When AlAsInSb (space group Pmm2) (cell parameters taken from GaAlAsSb) is calculated with PBEsol, the bulk elastic modulus is 84 GPa.
We ran PET-OMAD-S (machine-learned potential) on Al2As2InSb (space group Imm2) and found that its bulk elastic modulus is 56 GPa.
When WMo7N8 (space group P-6m2) is calculated with MACE-MPA-0 (machine-learned potential), the bulk elastic modulus is 422 GPa.
We ran PET-OMAD-S+D3(BJ) (machine-learned potential) on AlAs3In2 (space group C2221) and found that its bulk elastic modulus is 62 GPa.
We ran PBEsol on B2 IrAl (space group Pm-3m) and found that its bulk elastic modulus is 247 GPa.
We ran PET-OMat-S+D3(BJ) (machine-learned potential) on InGaSb2 (space group P3m1) and found that its bulk elastic modulus is 44 GPa.
We ran GFN1-xTB (tight binding) on AlGa5N6 (space group R3) and found that its bulk elastic modulus is 98 GPa.
When BaCa3 (space group Fm-3m) is calculated with r²SCAN, the bulk elastic modulus is 13 GPa.